Calculated properties

[r²SCAN+U+rVV10] KBiCuCl6 (C2): mean atomic volume = 28.7 Å³/atom